Q: What does B2GP-PLYP-D3(BJ)//ωB97X-D3(BJ) give for gaseous AuO (name: gold monoxide) (remark: not checked against measurements)?
A: The VIE is 10.01 eV, the adiabatic ionization energy (AIE) is 10.02 eV, the VEA is 2.53 eV, the adiabatic electron affinity EA_ad is 2.57 eV and the vertical detachment energy (VDE) of the anion is 2.54 eV.

Q: What does B2GP-PLYP-D3(BJ)//ωB97X-D3(BJ) give for gaseous MoF5(NHtBu) (name: (tert-butylamido)pentafluoromolybdenum) (remark: not checked against measurements)?
A: The VIE is 10.62 eV, the VEA is 2.61 eV, the adiabatic electron affinity EA_ad is 3.31 eV and the vertical detachment energy (VDE) of the anion is 3.58 eV.

Q: What does PBE0-D3(BJ)//ωB97X-D3(BJ) give for gaseous AlH(NMe3) (name: hydrido(trimethylamine)aluminium) (remark: not checked against measurements)?
A: The VIE is 6.43 eV and the adiabatic ionization energy (AIE) is 6.11 eV.

Q: What does r2SCAN-D4//ωB97X-D3(BJ) give for gaseous GeF4(NHMe2) (name: (dimethylamine)tetrafluorogermanium) (remark: not checked against measurements)?
A: The VIE is 11.30 eV, the adiabatic ionization energy (cation is a weakly bound complex of fragments) is 8.72 eV, the EA_ad (anion is a loosely bound fragment complex) is 0.89 eV and the vertical electron detachment energy of the weakly bound anionic fragment complex is 3.75 eV.

Task: estimate the ωB97M-V//ωB97X-D3(BJ) result for gaseous Sn(SiCl3)Cl3 (name: trichloro(trichlorosilyl)tin) (remark: not checked against measurements).
Answer: VIE 10.62 eV, adiabatic ionization energy (AIE) 9.89 eV, VEA 0.80 eV, adiabatic electron affinity EA_ad 2.33 eV and vertical detachment energy (VDE) of the anion 3.60 eV

Task: estimate the B2GP-PLYP-D3(BJ)//ωB97X-D3(BJ) result for gaseous CH2FCH2F (name: 1,2-difluoroethane).
Answer: VIE 12.44 eV and adiabatic ionization energy (AIE) 11.32 eV

Task: estimate the PBE0-D3(BJ)//ωB97X-D3(BJ) result for gaseous Mo(PhEt)2 (name: bis(ethylbenzene)molybdenum) (remark: not checked against measurements).
Answer: VIE 5.09 eV and adiabatic ionization energy (AIE) 5.13 eV

Q: What does r2SCAN-D4//ωB97X-D3(BJ) give for gaseous WOI (name: iodooxotungsten) (remark: not checked against measurements)?
A: The VIE is 8.60 eV and the adiabatic ionization energy (AIE) is 8.13 eV.

Q: What does PBE0-D3(BJ)//ωB97X-D3(BJ) give for gaseous Sc(OH)2 (name: dihydroxoscandium) (remark: not checked against measurements)?
A: The VIE is 6.13 eV, the adiabatic ionization energy (AIE) is 5.99 eV, the VEA is 0.50 eV, the adiabatic electron affinity EA_ad is 0.55 eV and the vertical detachment energy (VDE) of the anion is 0.54 eV.

Task: estimate the r2SCAN-D4//ωB97X-D3(BJ) result for gaseous HCl (name: hydrogen chloride) (remark: this method's mean absolute error is over its lab check's limit).
Answer: VIE 12.66 eV

Q: What does PBE0-D3(BJ)//ωB97X-D3(BJ) give for gaseous RuI4 (name: ruthenium tetraiodide) (remark: not checked against measurements)?
A: The VIE is 8.13 eV and the adiabatic ionization energy (AIE) is 8.20 eV.

Q: What does ωB97M-V//ωB97X-D3(BJ) give for gaseous MoFCl2 (name: dichlorofluoromolybdenum) (remark: not checked against measurements)?
A: The VIE is 9.48 eV, the adiabatic ionization energy (AIE) is 9.18 eV, the VEA is 1.44 eV, the adiabatic electron affinity EA_ad is 2.14 eV and the vertical detachment energy (VDE) of the anion is 2.91 eV.

Q: What does B2GP-PLYP-D3(BJ)//ωB97X-D3(BJ) give for gaseous O3 (name: ozone)?
A: The VIE is 12.69 eV and the adiabatic electron affinity EA_ad is 2.74 eV.

Q: What does B2GP-PLYP-D3(BJ)//ωB97X-D3(BJ) give for gaseous PbS (name: lead monosulfide) (remark: not checked against measurements)?
A: The VIE is 9.12 eV, the adiabatic ionization energy (AIE) is 8.82 eV, the VEA is 0.87 eV, the adiabatic electron affinity EA_ad is 1.03 eV and the vertical detachment energy (VDE) of the anion is 1.04 eV.

Task: estimate the PBE0-D3(BJ)//ωB97X-D3(BJ) result for gaseous In(NCO) (name: (isocyanato)indium) (remark: not checked against measurements).
Answer: VIE 9.46 eV, adiabatic ionization energy (AIE) 9.31 eV, VEA 0.57 eV, adiabatic electron affinity EA_ad 0.67 eV and vertical detachment energy (VDE) of the anion 0.77 eV

Q: What does ωB97M-V//ωB97X-D3(BJ) give for gaseous SnCl(OEt) (name: chloro(ethoxo)tin) (remark: not checked against measurements)?
A: The VIE is 9.88 eV, the adiabatic ionization energy (AIE) is 9.17 eV, the VEA is 0.81 eV, the adiabatic electron affinity EA_ad is 1.07 eV and the vertical detachment energy (VDE) of the anion is 1.25 eV.

Task: estimate the ωB97M-V//ωB97X-D3(BJ) result for gaseous AsOI2 (name: diiodooxoarsenic) (remark: not checked against measurements).
Answer: VIE 9.31 eV, adiabatic ionisation energy to the rearranged cation 8.17 eV and adiabatic electron affinity EA_ad 4.13 eV

Q: What does r2SCAN-D4//ωB97X-D3(BJ) give for gaseous ZnCl(dmp) (name: chloro(3-dimethylaminopropyl)zinc) (remark: not checked against measurements)?
A: The VIE is 8.25 eV and the adiabatic ionization energy (AIE) is 7.72 eV.

Q: What does r2SCAN-D4//ωB97X-D3(BJ) give for gaseous GaF3 (name: gallium trifluoride) (remark: this method's mean absolute error is over its lab check's limit)?
A: The VIE is 13.84 eV.

Q: What does B2GP-PLYP-D3(BJ)//ωB97X-D3(BJ) give for gaseous HCS (name: thioformyl radical) (remark: not checked against measurements)?
A: The VIE is 8.32 eV, the adiabatic electron affinity EA_ad is 0.76 eV and the vertical detachment energy (VDE) of the anion is 1.18 eV.

Q: What does CCSD(T)//ωB97X-D3(BJ) give for gaseous VI2 (name: vanadium diiodide) (remark: not checked against measurements; a large triples correction)?
A: The VIE is 8.85 eV.

Q: What does ωB97M-V//ωB97X-D3(BJ) give for gaseous Mo(C6H6)(CO)3 (name: (benzene)tricarbonylmolybdenum) (remark: not checked against measurements)?
A: The VIE is 7.35 eV, the adiabatic ionization energy (AIE) is 6.96 eV, the adiabatic electron affinity EA_ad is 0.23 eV and the vertical detachment energy (VDE) of the anion is 0.94 eV.

Q: What does r2SCAN-D4//ωB97X-D3(BJ) give for gaseous SnHI (name: hydridoiodotin) (remark: not checked against measurements)?
A: The VIE is 8.60 eV, the adiabatic ionization energy (AIE) is 8.55 eV and the adiabatic electron affinity EA_ad is 1.69 eV.

Task: estimate the B2GP-PLYP-D3(BJ)//ωB97X-D3(BJ) result for gaseous CrO2Cl(NH2) (name: amidochlorodioxochromium) (remark: not checked against measurements; the double hybrid and the other functionals disagree; spin-contaminated).
Answer: VIE 13.77 eV, adiabatic ionization energy (AIE) 13.37 eV, adiabatic electron affinity EA_ad 1.06 eV and vertical detachment energy (VDE) of the anion 1.74 eV

Task: estimate the r2SCAN-D4//ωB97X-D3(BJ) result for gaseous YCl2(SH) (name: dichloro(sulfanyl)yttrium) (remark: not checked against measurements).
Answer: VIE 9.87 eV, adiabatic ionization energy (AIE) 9.16 eV, VEA 1.37 eV, adiabatic electron affinity EA_ad 1.47 eV and vertical detachment energy (VDE) of the anion 1.59 eV

Q: What does B2GP-PLYP-D3(BJ)//ωB97X-D3(BJ) give for gaseous NbCl (name: niobium monochloride) (remark: not checked against measurements)?
A: The VIE is 7.21 eV and the adiabatic ionization energy (AIE) is 7.11 eV.

Task: estimate the r2SCAN-D4//ωB97X-D3(BJ) result for gaseous In(OMe)2 (name: dimethoxoindium) (remark: not checked against measurements).
Answer: VIE 8.08 eV, adiabatic ionization energy (AIE) 7.52 eV, VEA 1.83 eV, adiabatic electron affinity EA_ad 2.41 eV and vertical detachment energy (VDE) of the anion 2.70 eV

Task: estimate the r2SCAN-D4//ωB97X-D3(BJ) result for gaseous MoO2Me (name: methyldioxomolybdenum) (remark: not checked against measurements).
Answer: VIE 8.74 eV, adiabatic ionization energy (AIE) 8.52 eV and VEA 1.36 eV

Task: estimate the PBE0-D3(BJ)//ωB97X-D3(BJ) result for gaseous Ru(EtCp)Et(CO)2 (name: dicarbonyl(ethyl)(ethylcyclopentadienyl)ruthenium) (remark: not checked against measurements).
Answer: VIE 7.89 eV, adiabatic ionization energy (AIE) 7.44 eV, adiabatic electron affinity EA_ad 0.21 eV and vertical detachment energy (VDE) of the anion 1.11 eV

Q: What does ωB97M-V//ωB97X-D3(BJ) give for gaseous ZnMe(OH) (name: hydroxo(methyl)zinc) (remark: not checked against measurements)?
A: The VIE is 10.70 eV and the adiabatic ionization energy (AIE) is 10.14 eV.

Q: What does r2SCAN-D4//ωB97X-D3(BJ) give for gaseous In(C5Me5)Me2 (name: dimethyl(pentamethylcyclopentadienyl)indium) (remark: not checked against measurements)?
A: The VIE is 6.80 eV, the adiabatic ionization energy (AIE) is 6.35 eV, the adiabatic electron affinity (rearranged anion) is 0.63 eV and the vertical detachment energy of the rearranged anion is 1.37 eV.

Task: estimate the CCSD(T)//ωB97X-D3(BJ) result for gaseous HfH(NMe2) (name: (dimethylamido)hydridohafnium) (remark: not checked against measurements; the spin-orbit correction may lower a closed shell slightly too much).
Answer: VIE 6.65 eV, adiabatic ionization energy (AIE) 6.46 eV, VEA 0.06 eV and adiabatic electron affinity EA_ad 0.16 eV